DFT results

At the HSE06 level, the (100) surface of NaCd2InS4 in I-42m (9.0 Å film) shows a CBM depth below vacuum of 4.1 eV.
At the MS2 level, TaNiAgAl in F-43m shows a density of states within about 0.4 eV of the Fermi energy of 0.491 states/eV per atom.
At the PBEsol level, the (11-20) facet of Ca<sub>2</sub>BiS in R-3m (6.0-Å-thick slab) (remark: doubtful) shows a density of states within about 0.2 eV of the Fermi energy of 0.565 states/eV per atom.
According to HSE12s+SOC, the (001) facet of SrGeN<sub>2</sub> in P2<sub>1</sub>/c (7.9-Å-thick slab) has a CBM depth below vacuum of 1.5 eV.
At the PBEsol level, Cs<sub>2</sub>BiF<sub>6</sub> in Fm-3m shows a bulk modulus K of 12 GPa.
At the PBEsol level, the (100) facet of FeCo<sub>5</sub>Zn<sub>2</sub> in I4/mmm (5.9-Å-thick slab) shows a vacuum work function of 4.9 eV.
At the optB88-vdW level, a freestanding sheet of MoReS<sub>3</sub>Se in Cm (number of layers: 1) (remark: doubtful: it includes the strain energy of another functional's geometry) shows a formation enthalpy of -0.6 eV per atom.
According to PBEsol, the (010) facet of Ga<sub>4</sub>N<sub>3</sub>As in Cm (6.7-Å-thick slab) has a surface formation energy of 0.6 J/m^2.
At the HSE06 level, an aluminum substitutional on silicon (AlSi) (5-fold site) in La<sub>2</sub>TiRh<sub>4</sub>Si<sub>3</sub> in C222 (1 of 9 replaced) shows a density of states within about 0.4 eV of the Fermi energy of 0.476 states/eV per atom.
At the HSE12s+SOC level, the (110) facet of Sc<sub>5</sub>GeTe<sub>4</sub> in I4/m (12.9-Å-thick slab) shows a calculated energy band gap of 0.0 eV.
According to r2SCAN, a silicon substitutional on carbon (SiC) in Ta<sub>3</sub>CN<sub>2</sub> in P-6m2 (1 of 8 replaced) has a ΔE<sub>sub</sub> of 3.8 eV.
According to HSE12s, neutral antisite lithium on the aluminum sublattice (site 1 of 2) in montebrasite (LiHAlPO₅) (periodic cell with 36 atoms) has a calculated widest DOS gap near the Fermi level E<sub>F</sub> of 7.232 eV, a calculated energy gap between occupied and unoccupied states of 0.344 eV, a total spin magnetic moment of the cell of 2 μ_B and a highest spin moment of any atom of 0.453 μ_B.
According to EV93, the (001) surface of PdIn4 in P4/nbm (11.6 Å film) has a density of states within about 0.2 eV of the Fermi energy of 0.387 states/eV per atom.
According to r2SCAN, InSc<sub>2</sub>AlO<sub>6</sub> in Cm has a ρ of 4.694 g/cm3, a mean NN distance of 1.979 Å, a lattice parameter along the a axis of 11.43 Å, a b of 3.116 Å, a lattice constant c of 6.728 Å and an angle between the a and c axes of the conventional cell of 104.7 deg.
At the PBEsol level, the (10-10) surface of YZrP2 in R-3m (6.6 Å film) shows a density of states within about 0.2 eV of the Fermi energy of 0.711 states/eV per atom.
According to HISS+SOC, the (100) facet of LaInO in P4/nmm (10.1-Å-thick slab) has a density of states within about 0.2 eV of the Fermi energy of 0.175 states/eV per atom.
At the r2SCAN level, the (11-20) surface of Hf3C2 in R-3m (9.8 Å film) shows a surface formation energy of 3.0 J/m^2.
According to r2SCAN, WAs in Cmcm has a volume per atom of 16 Å3/atom.
According to N12, neutral interstitial hydrogen (H<sub>i</sub>) in ordered W<sub>0.5</sub>Mo<sub>0.5</sub> in P4/nmm (calculated in a cell of 32 atoms) has a density of states within about 0.4 eV of the Fermi energy of 0.605 states/eV per atom.
According to PBEsol, a neutral fluorine monovacancy (VF) in FrSrF<sub>3</sub> in Pm-3m (calculated in a cell of 35 atoms) has a calculated widest DOS gap near the Fermi level E<sub>F</sub> of 5.000 eV and a calculated energy gap between occupied and unoccupied states of 0.270 eV.
At the HSE06 level, the (001) facet of Pt<sub>3</sub>Au<sub>2</sub>Cu<sub>4</sub> in C2/m (15.6-Å-thick slab) (remark: doubtful: it includes the strain energy of another functional's geometry) shows a surface formation energy of 2.0 J/m^2.
At the PET-OMat-S (machine-learned potential) level, As substituting for Te in Ag2In2Se3Te in C2 (1 in 4) shows a ΔE<sub>sub</sub> of 0.9 eV.
According to r2SCAN, a potassium substitutional on strontium (KSr) in SrO<sub>2</sub> in Cmcm (1 of 12 replaced) has a ΔE<sub>sub</sub> of 4.0 eV.
At the PBEsol level, MgAgInSe2S in Cm shows a volume per atom of 26 Å3/atom.
At the MACE-MPA-0 (machine-learned potential) level, Sc4AsS2 in Cmcm shows a volume per atom of 19 Å3/atom.
According to r2SCAN, the (010) facet of Ag<sub>2</sub>AlTe<sub>3</sub> in Cc (19.9-Å-thick slab) has a density of states within about 0.2 eV of the Fermi energy of 0.600 states/eV per atom.
At the HSE06 level, a neutral magnesium monovacancy (VMg) (site 2 of 2) in Mg<sub>2</sub>ZrSnO<sub>6</sub> in R3 (pure-element reservoirs, 40-atom supercell) (remark: doubtful: it includes the strain energy of another functional's geometry) shows a formation enthalpy of 9.6 eV.
At the HSE06 level, the (100) facet of FrAuI<sub>2</sub>Cl in I4/mmm (12.2-Å-thick slab) shows a calculated E<sub>g</sub> (direct) of 1.636 eV.
At the HSE06 level, a neutral germanium monovacancy (VGe) (site 1 of 3) in Ca<sub>2</sub>NbPt<sub>3</sub>Ge<sub>4</sub> in P-4m2 (calculated in a cell of 30 atoms) shows a density of states within about 0.4 eV of the Fermi energy of 0.369 states/eV per atom.
At the HISS+SOC level, the (110) surface of Ta4NbW in P4/mmm (4.6 Å film) shows a vacuum work function of 4.8 eV.
At the r2SCAN level, an antimony substitutional on arsenic (SbAs) (site 2 of 2) in ordered La<sub>4</sub>As<sub>2.5</sub>P<sub>0.5</sub> in I-4 (10% Sb-doped) shows a lattice parameter along the a axis of 9.216 Å, a lattice constant c of 9.290 Å, a ⟨d⟩ from the doped site to its 8 NNs of 3.303 Å and a lattice volume change on a per-atom basis of 1.612 %.
At the HSE06 level, wurtz-stannite Ag<sub>2</sub>CdSiS<sub>4</sub> shows a median energy of optical excitations of 7.064 eV.